Computed values

orthorhombic Nd₁₄Cu₂P₆S₇ (space group #47) was studied in r2SCAN, where its photon-energy span of the hyperbolic band equals 0.00 eV, its CIE 1976 a,b chroma equals 8, its lightness in CIE L*a*b* colour space equals 57, its a* value equals 8, its CIE 1976 colour parameter b* equals 0.0 and its smallest principal plasma frequency ħω_p equals 1.47 eV. Within r2SCAN, hexagonal rhodium monotelluride (space group #194) is found to have a photon-energy span of the hyperbolic band of 0.00 eV, a CIE 1976 a,b chroma of 13, a lightness in CIE L*a*b* colour space of 82, an a* value of -3, a CIE 1976 colour parameter b* of 13 and a smallest principal plasma frequency ħω_p of 5.36 eV. tetragonal Mg₂Hg (space group #129) was studied in r2SCAN, where its photon-energy span of the hyperbolic band equals 0.00 eV, its CIE 1976 a,b chroma equals 4, its lightness in CIE L*a*b* colour space equals 93, its a* value equals -3, its CIE 1976 colour parameter b* equals 3 and its smallest principal plasma frequency ħω_p equals 6.78 eV. Within r2SCAN, L12 ZrIr₃ (space group #221) is found to have a photon-energy span of the hyperbolic band of 0.00 eV, a CIE 1976 a,b chroma of 7, a lightness in CIE L*a*b* colour space of 75, an a* value of 6, a CIE 1976 colour parameter b* of -4 and a smallest principal plasma frequency ħω_p of 6.25 eV. Within r2SCAN+rVV10, tetragonal Ga₂BiSb (space group #122) is found to have a photon-energy span of the hyperbolic band of 0.00 eV, a CIE 1976 a,b chroma of 5, a lightness in CIE L*a*b* colour space of 70, an a* value of 5, a CIE 1976 colour parameter b* of 1 and an integrated solar absorptance A_sol of an optically flat surface of 55 %. tetragonal Cu₅Be₅Zn₂ (space group #99) was studied in r2SCAN, where its photon-energy span of the hyperbolic band equals 0.00 eV, its CIE 1976 a,b chroma equals 29, its lightness in CIE L*a*b* colour space equals 85, its a* value equals 19, its CIE 1976 colour parameter b* equals 22 and its smallest principal plasma frequency ħω_p equals 8.12 eV. orthorhombic Ti₃O₂N₂ (space group #65) was studied in r2SCAN, where its photon-energy span of the hyperbolic band equals 0.00 eV, its CIE 1976 a,b chroma equals 20, its lightness in CIE L*a*b* colour space equals 52, its a* value equals 18, its CIE 1976 colour parameter b* equals 8 and its smallest principal plasma frequency ħω_p equals 4.29 eV. Within r2SCAN, orthorhombic YGe₃ (space group #63) is found to have a photon-energy span of the hyperbolic band of 0.00 eV, a CIE 1976 a,b chroma of 6, a lightness in CIE L*a*b* colour space of 84, an a* value of 0.00, a CIE 1976 colour parameter b* of 6 and a smallest principal plasma frequency ħω_p of 2.76 eV. Within r2SCAN, monoclinic Ca₂Al₃Si₅ (space group #6) is found to have a photon-energy span of the hyperbolic band of 0.36 eV, a CIE 1976 a,b chroma of 6, a lightness in CIE L*a*b* colour space of 71, an a* value of 2, a CIE 1976 colour parameter b* of -6 and a smallest principal plasma frequency ħω_p of 1.18 eV. L12 LuAl3 (space group Pm-3m) was studied in r2SCAN, where its photon-energy span of the hyperbolic band equals 0.00 eV, its CIE 1976 a,b chroma equals 2, its lightness in CIE L*a*b* colour space equals 83, its a* value equals -2, its CIE 1976 colour parameter b* equals 0.0 and its smallest principal plasma frequency ħω_p equals 6.20 eV. Within r2SCAN, orthorhombic Pd₂PtCd₂In (space group #26) is found to have a photon-energy span of the hyperbolic band of 0.00 eV, a CIE 1976 a,b chroma of 11, a lightness in CIE L*a*b* colour space of 77, an a* value of 7, a CIE 1976 colour parameter b* of 8 and a smallest principal plasma frequency ħω_p of 5.72 eV. tetragonal LiGe (space group #123) was studied in r2SCAN, where its photon-energy span of the hyperbolic band equals 1.34 eV, its CIE 1976 a,b chroma equals 16, its lightness in CIE L*a*b* colour space equals 93, its a* value equals -3, its CIE 1976 colour parameter b* equals 16 and its smallest principal plasma frequency ħω_p equals 7.03 eV. tetragonal Li₂AuSn₂ (space group #141) was studied in r2SCAN, where its photon-energy span of the hyperbolic band equals 0.00 eV, its CIE 1976 a,b chroma equals 2, its lightness in CIE L*a*b* colour space equals 87, its a* value equals -2, its CIE 1976 colour parameter b* equals -1 and its smallest principal plasma frequency ħω_p equals 5.84 eV. rhombohedral CaCu₄As₂ (space group #166) was studied in r2SCAN, where its photon-energy span of the hyperbolic band equals 0.00 eV, its CIE 1976 a,b chroma equals 6, its lightness in CIE L*a*b* colour space equals 76, its a* value equals -2, its CIE 1976 colour parameter b* equals 6 and its smallest principal plasma frequency ħω_p equals 2.98 eV. CaCu4Au (space group F-43m) was studied in r2SCAN, where its photon-energy span of the hyperbolic band equals 0.00 eV, its CIE 1976 a,b chroma equals 5, its lightness in CIE L*a*b* colour space equals 80, its a* value equals 4, its CIE 1976 colour parameter b* equals 2 and its smallest principal plasma frequency ħω_p equals 5.28 eV. BSb3N (space group P-3) was studied in r2SCAN, where its photon-energy span of the hyperbolic band equals 0.00 eV, its CIE 1976 a,b chroma equals 6, its lightness in CIE L*a*b* colour space equals 83, its a* value equals 0.00, its CIE 1976 colour parameter b* equals -6 and its smallest principal plasma frequency ħω_p equals 0.00 eV. Sc4PdAu5 (space group P4/mmm) was studied in r2SCAN, where its photon-energy span of the hyperbolic band equals 0.00 eV, its CIE 1976 a,b chroma equals 3, its lightness in CIE L*a*b* colour space equals 69, its a* value equals 2, its CIE 1976 colour parameter b* equals -2 and its smallest principal plasma frequency ħω_p equals 4.19 eV. CsCl-type YSb (space group Pm-3m) was studied in r2SCAN+rVV10, where its photon-energy span of the hyperbolic band equals 0.00 eV, its CIE 1976 a,b chroma equals 6, its lightness in CIE L*a*b* colour space equals 68, its a* value equals -4, its CIE 1976 colour parameter b* equals -5 and its smallest principal plasma frequency ħω_p equals 3.79 eV. Within r2SCAN, VRuRh6Ir (space group Cmmm) is found to have a photon-energy span of the hyperbolic band of 0.00 eV, a CIE 1976 a,b chroma of 1, a lightness in CIE L*a*b* colour space of 90, an a* value of 0.00, a CIE 1976 colour parameter b* of 1 and a smallest principal plasma frequency ħω_p of 4.06 eV. Within r2SCAN, cubic La₄BiTe₃ (space group #221) is found to have a photon-energy span of the hyperbolic band of 0.00 eV, a CIE 1976 a,b chroma of 3, a lightness in CIE L*a*b* colour space of 55, an a* value of 2, a CIE 1976 colour parameter b* of -2 and a smallest principal plasma frequency ħω_p of 4.12 eV. Within r2SCAN, trigonal Ba₅C₂₄F₈ (space group #143) is found to have a photon-energy span of the hyperbolic band of 0.48 eV, a CIE 1976 a,b chroma of 7, a lightness in CIE L*a*b* colour space of 38, an a* value of 1, a CIE 1976 colour parameter b* of -7 and a smallest principal plasma frequency ħω_p of 0.00 eV. orthorhombic TiVSi₄ (space group #22) was studied in r2SCAN, where its photon-energy span of the hyperbolic band equals 0.00 eV, its CIE 1976 a,b chroma equals 4, its lightness in CIE L*a*b* colour space equals 76, its a* value equals 0.00, its CIE 1976 colour parameter b* equals 4 and its smallest principal plasma frequency ħω_p equals 3.81 eV. trigonal Hf₂CI₂ (space group #164) was studied in r2SCAN, where its photon-energy span of the hyperbolic band equals 0.00 eV, its CIE 1976 a,b chroma equals 5, its lightness in CIE L*a*b* colour space equals 57, its a* value equals -4, its CIE 1976 colour parameter b* equals 2 and its smallest principal plasma frequency ħω_p equals 0.22 eV. Within r2SCAN, La4GaTe3 (space group P2/c) is found to have a photon-energy span of the hyperbolic band of 0.00 eV, a CIE 1976 a,b chroma of 11, a lightness in CIE L*a*b* colour space of 60, an a* value of 5, a CIE 1976 colour parameter b* of 10 and a smallest principal plasma frequency ħω_p of 2.39 eV.